{"compound": "Ru2HoSiC", "space_group": "#63", "method": "r2SCAN meta-GGA", "shear modulus [GPa]": 83, "Young's modulus [GPa]": 220}
{"compound": "RbCO", "space_group": "I4/mmm", "method": "r2SCAN meta-GGA", "density [g/cm³]": 3.36, "energy above competing phases [meV/atom]": 353}
{"compound": "HgAg2SiSe2S2", "space_group": "#5", "method": "HSE06 hybrid DFT", "volume [Å³/atom]": 24}
{"compound": "YB2C2", "space_group": "#127", "method": "r2SCAN meta-GGA", "formation energy [eV/atom]": -0.5}
{"compound": "pre-perovskite PbTiO3", "space_group": "I4/m", "experimental value": "PbTiO3 (P4mm): density 7.9 g/cm³ (single crystal)", "method": "r²SCAN+rVV10", "density [g/cm³]": 6.98, "energy above competing phases [meV/atom]": 21, "cohesive energy [eV/atom]": 5.89}
{"compound": "chalcopyrite CdSiSb2", "method": "HSE06 hybrid DFT", "calculated least direct gap [eV]": 0.94}
{"compound": "Gd2Si2O7", "space_group": "Pnma", "system": "(210) surface", "method": "r2SCAN meta-GGA", "surface energy [J/m2]": 1.1}
{"compound": "monoclinic erbium niobate", "method": "r2SCAN meta-GGA", "remark": "4f moments left out", "net magnetic moment [μB/atom]": 0.0}